With rev-vdW-DF2, we obtain for TaCp(CO)3 adsorbed on N-terminated ε-TaN(10-11) (remark: some starts fell apart, so it may be short-lived) a shortest interfacial Ta–N bond, adsorbate Ta to surface N of 2.19 Å, a minimum Ta-Ta bond length between adsorbate and surface of 2.82 Å, a shortest interfacial C–Ta bond, adsorbate C to surface Ta of 2.18 Å, a shortest interfacial O–Ta bond, adsorbate O to surface Ta of 2.03 Å, a largest Ta-C bond length inside the adsorbate of 2.40 Å and a longest C-C bond length in the adsorbate of 1.43 Å.